Calculated properties

* gaseous TaOBr⁺, doublet, cation of: bromooxotantalum: ωB97X-D3(BJ) zero-point energy 0.102 eV
* GaN, interstitial iridium atom, ground-state configuration in each charge state: DFT (r2SCAN) (remark: not checked against measurements) lowest diagonal component of the elastic dipole tensor in its principal axes, for charge state +3 and a Fermi level at the valence band edge (positive if it swells the crystal) 10.7 eV, P2 (principal elastic dipole components ordered P1 ≤ P2 ≤ P3, positive = expansive), q = +3, EF = E_VBM 27.1 eV, elastic dipole tensor, max. principal value (q = +3, EF at VBM, > 0 for expansion) 27.1 eV
* the reaction CH3CH(CH3)NC(CH3)(O)NCH(CH3)CH3* → iPr-amd* + O* on Cu(111), iPr-amd: N,N'-diisopropylacetamidinate: RPBE//rev-vdW-DF2 activation barrier relative to the adsorbed reactant 0.15 eV
* amorphous mixed oxide of indium, gallium and zinc in the atomic proportions 3:1:1, O vacancy (charge +2): DFT (r2SCAN) (remark: not checked against measurements; a learned potential made the glass; without the cell's charged background, about 0.2 eV higher per unit of positive charge; with the core hole its sign may differ; some sites aren't minima in HSE06; some sites include a lasting rearrangement of the glass) O 1s core-level shift ΔEB in the initial-state approximation, averaged over all O within 4 Å of the defect and referenced to those atoms without the defect (mean value for 16 sites) 0.21 eV, minimum over 16 defect sites of the mean initial-state O 1s core-level binding-energy shift of O atoms within 4 Å of the defect, relative to the same atoms without the defect -0.02 eV, initial-state chemical shift of the O 1s binding energy (average for neighbouring O atoms up to 4 Å from the defect, relative to their own defect-free values, upper end of the range over 16 sites) 0.42 eV